DFT results

Task: estimate the a learned potential, harmonic, on a structure that the potential relaxed and DFT didn't result for TiNb2Ga (Ama2).
Answer: lowest optical phonon at Γ (negative if imaginary) by a learned potential 60 cm⁻¹, highest phonon at Γ without the LO shift by a learned potential 294 cm⁻¹, lowest phonon among the waves that double the cell (negative if imaginary) by a learned potential 48 cm⁻¹, most imaginary phonon (negative, or 0 if there is none) by a learned potential 0 cm⁻¹, top of the phonon spectrum by a learned potential 294 cm⁻¹ and mean phonon frequency by a learned potential 153 cm⁻¹